La2PbHfO6 (R-3), at 4 GPa
functional: PBE
unit-cell parameter a: 6.151 Å
unit-cell parameter c: 14.53 Å
theoretical density: 7.951 g cm⁻³
average nearest-neighbor distance: 2.176 Å
minimum first-shell distance around Pb: 2.513 Å
longest Pb–X distance (X = first-shell neighbor): 2.513 Å

niobium(IV) selenide (NbSe₂), ultrathin sheet, +1.5% biaxial strain in its plane
functional: MACE-MPA-0 (machine-learned potential)
energy relative to the unstrained structure: 4.508 meV/atom
mean normal membrane stress (tension positive): 1.361 N/m

ScRh₆C₂S₂ (Pm), +1% biaxial strain in the (100) plane
functional: PW91
calculated VBM–CBM gap: 0.00 eV

Cd₂Sb₂Te₅ (P3̄m1), +2.25% uniaxial strain along [11-20], other dimensions held
functional: PBE+D3(BJ)
average nearest-neighbor distance: 2.988 Å
minimum first-shell distance around Cd: 2.979 Å
longest Cd–X distance (X = first-shell neighbor): 3.045 Å